DFT results

According to r2SCAN+rVV10, Cd3Li2Cl8 (space group C2/m) has a crystal density of 3.49 g/cc, a formation energy with respect to competing phases of 19 meV per atom and a cohesive energy (E_coh) of 2.99 eV per atom.

According to DFT-r2SCAN, Cu15VMo8O32 (space group P1) has a crystal density of 4.85 g/cc, a formation energy with respect to competing phases of 106 meV per atom and a cohesive energy (E_coh) of 4.95 eV per atom.

According to DFT-r2SCAN, AlRhSc (space group Pnma) has a crystal density of 5.72 g/cc, a formation energy with respect to competing phases of 33 meV per atom, a cohesive energy (E_coh) of 5.32 eV per atom and a density of states at the Fermi level of 0.58 per eV per atom.

At the DFT-r2SCAN level, LaZnPb (space group P63/mmc) shows a crystal density of 8.34 g/cc, a formation energy with respect to competing phases of -58 meV per atom, a cohesive energy (E_coh) of 3.40 eV per atom and a density of states at the Fermi level of 0.09 per eV per atom.

According to DFT-r2SCAN, GaZnNi (space group P42/mmc) has a crystal density of 7.28 g/cc, a formation energy with respect to competing phases of 42 meV per atom, a cohesive energy (E_coh) of 3.28 eV per atom and a density of states at the Fermi level of 0.37 per eV per atom.

At the r2SCAN+rVV10 level, GaTeI (space group Pnnm) shows a crystal density of 5.18 g/cc, a formation energy with respect to competing phases of -29 meV per atom and a cohesive energy (E_coh) of 2.81 eV per atom. As measured, GaTeI (phase not stated) has a density of 4.75 g/cm³.

At the DFT-r2SCAN level, GaZnPS (space group R3m) shows a crystal density of 4.12 g/cc, a formation energy with respect to competing phases of 25 meV per atom and a cohesive energy (E_coh) of 3.39 eV per atom.

At the r2SCAN+rVV10 level, BeCd3Te4 (space group P-43m) shows a crystal density of 5.71 g/cc, a formation energy with respect to competing phases of 30 meV per atom and a cohesive energy (E_coh) of 2.71 eV per atom.

According to r2SCANh, TlCa7Ag16Se16 (space group P-3m1) has a crystal density of 6.19 g/cc and a formation energy with respect to competing phases of 14 meV per atom.

According to DFT-r2SCAN, PuPd2Si2 (space group I4/mmm) has a crystal density of 9.87 g/cc, a formation energy with respect to competing phases of -57 meV per atom, a cohesive energy (E_coh) of 4.99 eV per atom and a density of states at the Fermi level of 0.85 per eV per atom.

According to r2SCAN+rVV10, Cs6MgTe4 (space group P63mc) has a crystal density of 4.09 g/cc, a formation energy with respect to competing phases of -12 meV per atom and a cohesive energy (E_coh) of 2.78 eV per atom.

At the DFT-r2SCAN level, Al2CuAgO4 (space group P-6m2) shows a crystal density of 5.74 g/cc, a formation energy with respect to competing phases of 27 meV per atom and a cohesive energy (E_coh) of 5.40 eV per atom.

At the DFT-r2SCAN level, Cd3Li (space group P63/mmc) shows a crystal density of 7.30 g/cc, a formation energy with respect to competing phases of -17 meV per atom, a cohesive energy (E_coh) of 1.38 eV per atom and a density of states at the Fermi level of 0.27 per eV per atom.

At the DFT-r2SCAN level, BiLi3SiO5 (space group Pna21) shows a crystal density of 4.84 g/cc, a formation energy with respect to competing phases of 70 meV per atom and a cohesive energy (E_coh) of 4.81 eV per atom.

At the PBE0 level, NiMg4Ca7O12 (space group P3m1) shows a crystal density of 3.67 g/cc and a formation energy with respect to competing phases of 99 meV per atom.

According to DFT-r2SCAN, MgHf15Si16 (space group Cm) has a crystal density of 9.64 g/cc, a formation energy with respect to competing phases of 30 meV per atom, a cohesive energy (E_coh) of 6.15 eV per atom and a density of states at the Fermi level of 0.28 per eV per atom.

At the r2SCAN+rVV10 level, Bi2Sr2Te5 (space group P-3m1) shows a crystal density of 6.32 g/cc, a formation energy with respect to competing phases of 36 meV per atom and a cohesive energy (E_coh) of 3.41 eV per atom.

According to DFT-r2SCAN, YTa(AsO4)2(SeO4) (space group Cc) has a crystal density of 4.00 g/cc, a formation energy with respect to competing phases of 51 meV per atom and a cohesive energy (E_coh) of 5.12 eV per atom.

At the DFT-r2SCAN level, Ni6TaZr (space group Pmma) shows a crystal density of 10.47 g/cc, a formation energy with respect to competing phases of 9 meV per atom, a cohesive energy (E_coh) of 5.58 eV per atom and a density of states at the Fermi level of 0.42 per eV per atom.

At the DFT-r2SCAN level, cubic Laves phase Ni2La shows a crystal density of 8.71 g/cc, a formation energy with respect to competing phases of 25 meV per atom, a cohesive energy (E_coh) of 4.66 eV per atom and a density of states at the Fermi level of 0.50 per eV per atom.

According to DFT-PBEsol, face-centered cubic Pd has a crystal density of 12.15 g/cc, a formation energy with respect to competing phases of 0 meV per atom and a density of states at the Fermi level of 2.43 per eV per atom. Experiment gives it a density of 12.02 g/cm³ (at STP).

At the DFT-r2SCAN level, Pd2Th3Si4 (space group C2/m) shows a crystal density of 8.95 g/cc, a formation energy with respect to competing phases of -22 meV per atom, a cohesive energy (E_coh) of 5.93 eV per atom and a density of states at the Fermi level of 0.40 per eV per atom.

According to DFT-r2SCAN, NaAg3HfS4 (space group P-43m) has a crystal density of 4.76 g/cc, a formation energy with respect to competing phases of 54 meV per atom and a cohesive energy (E_coh) of 3.98 eV per atom.

At the DFT-r2SCAN level, Ga2SnTe (space group I-42d) shows a crystal density of 5.35 g/cc, a formation energy with respect to competing phases of 36 meV per atom and a cohesive energy (E_coh) of 2.99 eV per atom.

At the DFT-r2SCAN level, Co2N (space group Pnnm) (without spin polarization) shows a crystal density of 8.21 g/cc, a cohesive energy (E_coh) of 4.54 eV per atom and a density of states at the Fermi level of 0.833 per eV per atom. When Co2N (Pnnm) is measured, the density is 7.66 g/cm³ (X-ray density).

According to DFT-r2SCAN, Ag2MgSr2 (space group P4/mbm) has a crystal density of 4.63 g/cc, a formation energy with respect to competing phases of 30 meV per atom, a cohesive energy (E_coh) of 2.43 eV per atom and a density of states at the Fermi level of 0.63 per eV per atom.

At the DFT-r2SCAN level, Lu7Nb8VC16 (space group P-1) shows a crystal density of 9.39 g/cc, a formation energy with respect to competing phases of 32 meV per atom, a cohesive energy (E_coh) of 7.15 eV per atom and a density of states at the Fermi level of 0.22 per eV per atom.

At the DFT-r2SCAN level, Pd4SiSb (space group Pnma) shows a crystal density of 9.90 g/cc, a formation energy with respect to competing phases of 44 meV per atom, a cohesive energy (E_coh) of 4.46 eV per atom and a density of states at the Fermi level of 0.36 per eV per atom.

According to DFT-r2SCAN, GaSc6Si2 (space group P-62m) has a crystal density of 3.53 g/cc, a formation energy with respect to competing phases of 34 meV per atom, a cohesive energy (E_coh) of 4.66 eV per atom and a density of states at the Fermi level of 0.43 per eV per atom.

At the DFT-r2SCAN level, Pd8Ca7GeTe8O48 (space group P3) shows a crystal density of 5.36 g/cc, a formation energy with respect to competing phases of 43 meV per atom and a cohesive energy (E_coh) of 4.29 eV per atom.

According to r2SCAN+U, Sr16Mn7GeMo8O48 (space group P-1) has a crystal density of 5.46 g/cc and a formation energy with respect to competing phases of 39 meV per atom.

According to r2SCAN+rVV10, BiTmPo3 (space group R-3m) (without spin polarization) has a crystal density of 9.12 g/cc.